Simulation summary

formula; space group; system; functional; remark; result
Pd3In; Pm-3m; (110) top surface, current along [001], single crystal with fully diffuse surfaces; r2SCAN + a Boltzmann size-effect model; "not checked against measurements; its bulk resistivity comes from a calculation that missed its lab check"; "thin-film resistivity at 295 K (5 nm thick) 20.2 μΩ cm; thin-film resistivity at 295 K (10 nm thick) 15.5 μΩ cm; thin-film resistivity at 295 K (20 nm thick) 12.7 μΩ cm"
FeB-type hafnium monosilicide; Pnma; no grain boundaries, completely diffuse surface scattering, orientation average; PBEsol + a Boltzmann size-effect model; "not checked against measurements; its bulk resistivity comes from a calculation that missed its lab check"; "thin-film resistivity at 295 K (5 nm thick) 44.7 μΩ cm; thin-film resistivity at 295 K (10 nm thick) 31.9 μΩ cm; thin-film resistivity at 295 K (20 nm thick) 24.7 μΩ cm; thin-film resistivity at 295 K (50 nm thick) 20.1 μΩ cm"